Computed values

According to OFR2, Te substituting for Se (site 8 of 8) in TaW2MoSe8 [Cm] (12.5% Te) has a mean density of states in a window of roughly ±0.4 eV centred on E<sub>F</sub> of 0.267 states/eV per atom.
According to HSEsol, Ti3VPdSi3 [Pm] has a mean density of states in a window of roughly ±0.4 eV centred on E<sub>F</sub> of 0.645 states/eV per atom.
At the rev-vdW-DF2 level, a neutral Pd-on-Cu antisite in LaPd8Cu4 [C2/m] (26-atom cell) shows a mean density of states in a window of roughly ±0.4 eV centred on E<sub>F</sub> of 0.864 states/eV per atom.
According to PBEsol, tetragonal HfGeS [P4/nmm, No. 129] has a mean density of states in a window of roughly ±0.4 eV centred on E<sub>F</sub> of 0.194 states/eV per atom.
According to HSE12, a neutral silicon vacancy defect in trigonal Ni<sub>6</sub>BSi<sub>2</sub> [P31m, No. 157] (27-atom cell) has a mean density of states in a window of roughly ±0.4 eV centred on E<sub>F</sub> of 0.341 states/eV per atom.
According to EV93, a neutral Cu vacancy (site 2 of 3) in Ca2YCu9 [C2/m] (36-atom cell) has a mean density of states in a window of roughly ±0.4 eV centred on E<sub>F</sub> of 0.534 states/eV per atom.
According to r²SCAN, copper incorporated on the manganese sublattice in tetragonal ScMnPd<sub>6</sub> [P4/mmm, No. 123] (1 in 4) has a mean density of states in a window of roughly ±0.4 eV centred on E<sub>F</sub> of 0.779 states/eV per atom, a spin polarization near the Fermi level of -6.38 %, a net spin magnetic moment per cell of 14.28 Bohr magnetons and a largest on-site spin moment of 4.188 Bohr magnetons.
According to r²SCAN, boron incorporated on the carbon sublattice (site 1 of 2) in trigonal Zr<sub>8</sub>Al<sub>2</sub>C<sub>3</sub>N<sub>3</sub> [P-3m1, No. 164] (1 in 9) has a mean density of states in a window of roughly ±0.4 eV centred on E<sub>F</sub> of 0.283 states/eV per atom.
According to PBEsol, trigonal TaMoCN [P3m1, No. 156] has a mean density of states in a window of roughly ±0.4 eV centred on E<sub>F</sub> of 0.315 states/eV per atom.
According to r2SCAN+SOC, triclinic Pt<sub>4</sub>NiCuAl<sub>9</sub> [P1, No. 1] has a mean density of states in a window of roughly ±0.4 eV centred on E<sub>F</sub> of 0.445 states/eV per atom.
At the r2SCAN+SOC level, a neutral bismuth vacancy defect (site 1 of 3) in monoclinic RhAu<sub>2</sub>Bi<sub>4</sub> [C2/m, No. 12] (28-atom cell) shows a mean density of states in a window of roughly ±0.4 eV centred on E<sub>F</sub> of 0.512 states/eV per atom.
At the HSE06 level, Cu6GaO8 [I4/mmm] shows a mean density of states in a window of roughly ±0.4 eV centred on E<sub>F</sub> of 0.331 states/eV per atom.
According to optB88-vdW, a neutral Ga-on-Ge antisite in GaGe2Sb [I-42d] (32-atom cell) has a mean density of states in a window of roughly ±0.4 eV centred on E<sub>F</sub> of 0.138 states/eV per atom.
According to HSE06, a neutral Cu-on-Zr antisite in ZrCu4Zn [F-43m] (24-atom cell) has a mean density of states in a window of roughly ±0.4 eV centred on E<sub>F</sub> of 0.356 states/eV per atom.
At the r2SCAN+SOC level, zirconium incorporated on the tantalum sublattice in orthorhombic TaAu<sub>5</sub> [Amm2, No. 38] (1 in 6) shows a mean density of states in a window of roughly ±0.4 eV centred on E<sub>F</sub> of 0.492 states/eV per atom.
According to r²SCAN, a neutral silicon vacancy defect (next to 6 Si, 2 Ti, 2 V and 2 Zr) in triclinic ZrTiV<sub>2</sub>Si<sub>8</sub> [P1, No. 1] (36-atom cell) has a mean density of states in a window of roughly ±0.4 eV centred on E<sub>F</sub> of 0.396 states/eV per atom.
According to PBEsol, lead incorporated on the molybdenum sublattice in trigonal Mo<sub>2</sub>C [P-31m, No. 162] (1 in 18) has a mean density of states in a window of roughly ±0.4 eV centred on E<sub>F</sub> of 0.598 states/eV per atom.
According to HISS, orthorhombic Sr<sub>2</sub>Rh<sub>4</sub>InAs<sub>3</sub> [C222, No. 21] has a mean density of states in a window of roughly ±0.4 eV centred on E<sub>F</sub> of 0.354 states/eV per atom.
At the WC level, a neutral platinum vacancy defect in cubic V<sub>6</sub>PtGa [Pm-3, No. 200] (32-atom cell) shows a mean density of states in a window of roughly ±0.4 eV centred on E<sub>F</sub> of 1.298 states/eV per atom.
At the MS-PBEl level, monoclinic Ta<sub>9</sub>VMo<sub>6</sub> [Cm, No. 8] (close pair) shows a mean density of states in a window of roughly ±0.4 eV centred on E<sub>F</sub> of 0.907 states/eV per atom.
At the HSE06 level, silver incorporated on the nickel sublattice in cubic MgNi<sub>2</sub> [Fd-3m, No. 227] (1 in 16) shows a mean density of states in a window of roughly ±0.4 eV centred on E<sub>F</sub> of 0.618 states/eV per atom.
According to HSE06, antimony incorporated on the phosphorus sublattice (site 2 of 2) in hexagonal Ta<sub>5</sub>As<sub>2</sub>P<sub>3</sub> [P-6m2, No. 187] (1 in 9) has a mean density of states in a window of roughly ±0.4 eV centred on E<sub>F</sub> of 0.121 states/eV per atom.
At the PBEsol level, a neutral zirconium self-interstitial in hexagonal Zr<sub>5</sub>Sb<sub>3</sub> [P6<sub>3</sub>/mcm, No. 193] (32-atom cell) shows a mean density of states in a window of roughly ±0.4 eV centred on E<sub>F</sub> of 0.732 states/eV per atom.
According to PBEsol, N substituting for C in Mg2Sc6C [Fm-3m] (1 in 4) has a mean density of states in a window of roughly ±0.4 eV centred on E<sub>F</sub> of 1.156 states/eV per atom.
At the r2SCAN+rVV10 level, silver incorporated on the rhodium sublattice in trigonal Hf<sub>3</sub>RhCu<sub>2</sub>Al<sub>3</sub> [P31m, No. 157] (1 in 6) shows a mean density of states in a window of roughly ±0.4 eV centred on E<sub>F</sub> of 0.519 states/eV per atom.
According to PBEsol, a neutral iron antisite on the silicon site in tetragonal Nb<sub>5</sub>Fe<sub>4</sub>Si<sub>4</sub> [I4/m, No. 87] (26-atom cell) has a mean density of states in a window of roughly ±0.4 eV centred on E<sub>F</sub> of 0.756 states/eV per atom, a spin polarization near the Fermi level of -2.38 %, a net spin magnetic moment per cell of 1.06 Bohr magnetons and a largest on-site spin moment of 0.517 Bohr magnetons.
According to r²SCAN, hafnium incorporated on the scandium sublattice in cubic ScTiMn<sub>4</sub> [F-43m, No. 216] (1 in 4) (remark: doubtful) has a mean density of states in a window of roughly ±0.4 eV centred on E<sub>F</sub> of 0.742 states/eV per atom, a spin polarization near the Fermi level of 40.34 %, a net spin magnetic moment per cell of 14.63 Bohr magnetons and a largest on-site spin moment of 1.524 Bohr magnetons.
According to PBEsol, a neutral aluminum antisite on the nickel site (next to 8 Al, 1 Ni and 5 Rh) in tetragonal RhNiAl<sub>2</sub> [P4/mmm, No. 123] (24-atom cell) (remark: doubtful: the average over energy may be far from the value at the Fermi level itself, and can even change the other way) has a mean density of states in a window of roughly ±0.4 eV centred on E<sub>F</sub> of 0.468 states/eV per atom.
At the HISS level, orthorhombic TiV<sub>5</sub>CrMo [Immm, No. 71] shows a mean density of states in a window of roughly ±0.4 eV centred on E<sub>F</sub> of 1.018 states/eV per atom and an enthalpy of mixing ΔH<sub>mix</sub> from the I4/mmm end members TiV<sub>5</sub>Mo<sub>2</sub> and TiV<sub>5</sub>Cr<sub>2</sub> of 14.97 meV/atom.
At the v2-sregTM level, hexagonal MgMn<sub>2</sub>Zn<sub>3</sub>Se<sub>6</sub> [P-62m, No. 189] shows a mean density of states in a window of roughly ±0.4 eV centred on E<sub>F</sub> of 0.055 states/eV per atom, a spin polarization near the Fermi level of 82.00 % and a largest on-site spin moment of 4.342 Bohr magnetons.
According to HISS, Si substituting for Sn in L12 Pt3Sn [Pm-3m] (1 in 8) has a mean density of states in a window of roughly ±0.4 eV centred on E<sub>F</sub> of 0.243 states/eV per atom.
At the GFN1-xTB (tight binding) level, a neutral titanium antisite on the platinum site in trigonal TiPt<sub>2</sub>S<sub>2</sub>Se<sub>4</sub> [P-3m1, No. 164] (36-atom cell) (remark: doubtful: it relaxed to a cell whose proportions differ from the given one's by over 8%) shows a mean density of states in a window of roughly ±0.4 eV centred on E<sub>F</sub> of 1.087 states/eV per atom.